Simulation summary

[GGA-PBEsol] tungsten molybdenum silicide (W2MoSi6) [I4/mmm], (110) surface plane, 6.8 Å thin film: surface energy per unit area = 2.5 J/m²
[GGA-PBEsol] WSiC2 (010) surface [Pmn2_1], 6.6 Å thin film: surface energy per unit area = 3.1 J/m²
[GGA-PBEsol] ZrS2 (zirconium disulphide) [P2_1/c], (010) surface plane, 9.5 Å thin film: surface energy per unit area = 1.1 J/m²
[WC] Al (aluminium) [R-3m], (10-11) surface plane, 17.5 Å thin film (remark: doubtful: it includes the strain energy of another functional's geometry): surface energy per unit area = 0.7 J/m² [experiment: Al (Fm-3m): mean surface energy = 1.14 J/m² (at 23-32% of melting temperature, possibly oxidized surface, void annealing)]